First-principles data

* Sn4Si3C (P3m1), +2.25% biaxial strain in the (0001) plane, other dimensions held: PBEsol lowest optical-branch frequency at the BZ center (negative for an imaginary mode) 44.17 1/cm